Q: What does r2SCAN meta-GGA give for the Zr-Ni-Ag compound ZrNiAg2 [Pmmn]?
A: The energy of formation is -0.2 eV/atom.

Q: What does r2SCAN meta-GGA give for a (110) slab of Cd3InCr8AsSe3S12 [Pm] (remark: may be polar)?
A: The surface energy is 0.7 J/m2.